{"compound": "Co2PdNi2", "space_group": "C2/m", "method": "PBEsol", "theoretical band gap [eV]": 0.00}
{"compound": "ordered Sn0.75Ge0.25O2", "space_group": "Immm", "system": "(001)-plane biaxial strain: -2.4%", "method": "PBEsol", "50th-percentile optical transition energy [eV]": 9.152, "mean in-plane stress σ∥ (positive = tensile) [GPa]": -15.18}
{"compound": "A15 Cr3Rh", "system": "under +1.5% shear between [110] and [001]", "measured": "unstrained Cr3Rh (A15, Pm-3n): band gap = 0 eV (a metal, no gap)", "method": "HISS", "theoretical band gap [eV]": 0.00}
{"compound": "delafossite CuScO2", "space_group": "R-3m", "method": "SevenNet-l3i5 (machine-learned potential)", "E_form [eV/atom]": -2.38}
{"compound": "SrPb2Br6", "space_group": "R-3m", "method": "HSE06", "remark": "doubtful: it includes the strain energy of another functional's geometry", "E_form [eV/atom]": -1.47}
{"compound": "ordered ZnS0.4Se0.2Te0.4", "space_group": "C2/m", "method": "r²SCAN", "density [g/cm^3]": 5.998, "mean NN distance [Å]": 2.518, "unit-cell edge length a [Å]": 12.90, "unit-cell edge length b [Å]": 3.822, "length of lattice vector c [Å]": 9.491, "β (conventional cell) [deg]": 121.0}
{"compound": "Au2Ga2Se3S", "space_group": "Fmm2", "method": "r²SCAN", "average volume per atom [Å³/atom]": 32.3}
{"compound": "SrAgTeI", "space_group": "P4/nmm", "method": "TPSS", "average volume per atom [Å³/atom]": 32.1}
{"compound": "ilmenite CdSnO3", "space_group": "R-3", "method": "PBEsol", "E_form [eV/atom]": -1.52}
{"compound": "Pb2Zn3Te5", "space_group": "R3m", "system": "under 3 GPa", "method": "BEEF-vdW", "average volume per atom [Å³/atom]": 33.8}
{"compound": "C10H16O5", "space_group": "P1", "system": "under 0.5 GPa", "method": "rVV10", "unit-cell edge length a [Å]": 5.810, "length of lattice vector c [Å]": 7.148, "density [g/cm^3]": 1.476, "mean NN distance [Å]": 1.145, "minimum first-shell distance around H [Å]": 0.989, "longest center-to-vertex distance in the H coordination polyhedron [Å]": 1.104}
{"compound": "HfPd4Al3", "space_group": "R-3m", "system": "(0001)-plane biaxial strain: -2%", "method": "MS-B86bl", "density of states N(E) averaged over approximately EF ± 0.2 eV [states/eV per atom]": 0.502}
{"compound": "AuInGeSe2S2", "space_group": "C2", "system": "-0.8% axial strain in the [100] direction", "method": "HSE06", "unit-cell edge length a [Å]": 7.834, "unit-cell edge length b [Å]": 10.95, "length of lattice vector c [Å]": 5.574, "density [g/cm^3]": 5.828, "mean NN distance [Å]": 2.349, "minimum first-shell distance around Ge [Å]": 2.235}
{"compound": "SbGaSe2Te", "space_group": "R3m", "system": "at 2 GPa", "method": "LDA", "remark": "doubtful: the average over energy may be far from the value at the Fermi level itself, and can even change the other way", "density of states N(E) averaged over approximately EF ± 0.2 eV [states/eV per atom]": 0.286}
{"compound": "Sr2LiAuO4", "space_group": "P4/mmm", "method": "MS-PBEl", "average volume per atom [Å³/atom]": 14.4}
{"compound": "TlInF2", "space_group": "Amm2", "method": "DD-r2SCANH", "theoretical band gap [eV]": 2.90}